{"compound": "GaAs", "system": "As-site Br, site fraction 1/27", "method": "DFT (r2SCAN)", "computed widest gap near the Fermi level [eV]": 0.759, "computed gap between filled and empty levels [eV]": 0.000, "measured": "undoped GaAs (cubic, F-43m): band gap 1.42 eV (direct)"}
{"compound": "Au3Sc4Ge", "space_group": "R-3m", "system": "neutral V(Au) (next to 3 Au, 3 Ge and 8 Sc), 32-atom cell", "method": "BEEF-vdW", "density of states within about 0.4 eV of the Fermi level [states/eV per atom]": 0.907}
{"compound": "Sn2Pd6Si", "system": "(10-10) surface slab, about 12 Å thick (on the ordered crystal's own axes), with Pt for the outermost Pd", "method": "HISS+SOC", "density of states within about 0.2 eV of the Fermi level [states/eV per atom]": 0.214}
{"compound": "Ga2Pt2Ba", "space_group": "I4/mmm", "system": "neutral Ba(i), 25-atom cell", "method": "HISS", "density of states within about 0.4 eV of the Fermi level [states/eV per atom]": 0.347}
{"compound": "CaIr2GaSi", "system": "(100) film, about 8 Å thick (on the ordered crystal's own axes), with La for the outermost Ca", "method": "vdW-DF", "work function [eV]": 3.76}
{"compound": "Ge3PO4F3", "space_group": "P1", "system": "neutral F interstitial, 33-atom cell, from the pure elements", "method": "PBEsol+D3(BJ)", "remark": "doubtful: it includes the strain energy of another functional's geometry", "formation energy [eV]": -1.91}
{"compound": "diamond cubic Sn", "method": "BEEF-vdW", "density of states within about 0.4 eV of the Fermi level [states/eV per atom]": 0.115}
{"compound": "Sr2UCu2S5", "space_group": "C2/m", "method": "DFT-PBEsol", "volume [Å³/atom]": 20.6}
{"compound": "Fe5Co3PtNi", "space_group": "P4mm", "system": "(110) surface, 5.8 Å film", "method": "HSEsol", "computed band gap [eV]": 0.00}
{"compound": "Cs4Mg2Pb2AsP3", "space_group": "Fmm2", "method": "DFT (r2SCAN)", "density [g/cm³]": 4.813, "mean distance to the nearest neighbour [Å]": 3.116, "lattice constant a [Å]": 9.784, "lattice constant b [Å]": 10.18, "lattice constant c [Å]": 16.11, "mean distance from P to its 4 nearest neighbours [Å]": 2.804}
{"compound": "In2NiPt3La2", "space_group": "P3m1", "system": "(11-20) surface plane, 11.4 Å film", "method": "hybrid DFT (HSE06)", "work function [eV]": 3.37}
{"compound": "In3Pd2", "space_group": "P-3m1", "system": "Pb(In) (6-fold site), 1 in 18", "method": "hybrid DFT (HSE06)", "density of states within about 0.4 eV of the Fermi level [states/eV per atom]": 0.239}
{"compound": "CuCa2Ge2", "space_group": "C2/m", "system": "(010) surface plane, 8.6 Å film", "method": "hybrid DFT (HSE06)", "work function [eV]": 3.28}
{"compound": "half-Heusler PtTiGe", "space_group": "F-43m", "system": "vanadium atom occupying a Ti lattice site, 1 in 8", "method": "LAK", "net spin moment of the cell [μB]": 1, "largest spin moment on one atom [μB]": 1.517}
{"compound": "LaAg2Al2", "space_group": "P4/nmm", "method": "DFT-PBEsol", "bulk modulus [GPa]": 86}
{"compound": "Pt3TiCa2Si4", "space_group": "P-4m2", "system": "neutral Si(i), 30-atom cell", "method": "BEEF-vdW", "density of states within about 0.4 eV of the Fermi level [states/eV per atom]": 0.475}
{"compound": "SrPtSb", "space_group": "P-6m2", "system": "(11-20) surface, 6.8 Å film", "method": "r2SCAN+SOC", "density of states within about 0.2 eV of the Fermi level [states/eV per atom]": 0.773}
{"compound": "Rh3ZrGe2", "space_group": "P63/mmc", "system": "(10-10) surface plane, 11.0 Å film", "method": "DFT (r2SCAN)", "mean distance to the nearest neighbour [Å]": 2.531, "distance between the film's outermost nuclei [Å]": 9.717, "shortest distance between two atoms [Å]": 2.374}
{"compound": "MgHf2C", "space_group": "P63/mmc", "method": "DFT (r2SCAN)", "density of states within about 0.4 eV of the Fermi level [states/eV per atom]": 0.584}
{"compound": "ordered Cd0.6Zn0.4S0.4Te0.6", "space_group": "Imm2", "system": "(100) surface plane, 6.4 Å film", "method": "r2SCAN+rVV10", "electron affinity [eV]": 3.93}
{"compound": "NbAlBa2O6", "space_group": "P4/mmm", "system": "neutral V(Nb), 40-atom cell", "method": "DFT (r2SCAN)", "net spin moment of the cell [μB]": 5, "largest spin moment on one atom [μB]": 0.604}
{"compound": "β-Y2NCl3", "space_group": "C2/m", "method": "DFT (r2SCAN)", "electron effective mass [m_e]": 1.41}
{"compound": "Ga4Al2As3Sb3", "space_group": "P3m1", "system": "neutral Al vacancy (next to 3 As and 1 Sb), 36-atom cell", "method": "DFT (r2SCAN)", "remark": "doubtful: the moment doesn't fit the electron count, so bands are partly filled on this k-mesh", "computed gap between filled and empty levels [eV]": 0.000}
{"compound": "AgZn2Ga", "space_group": "P4/mmm", "method": "DFT-PBEsol", "density of states within about 0.2 eV of the Fermi level [states/eV per atom]": 0.268, "elastic constant C11 [GPa]": 86.86, "elastic constant C12 [GPa]": 96.60, "elastic constant C13 [GPa]": 80.20, "elastic constant C33 [GPa]": 159.2, "elastic constant C44 [GPa]": 55.38}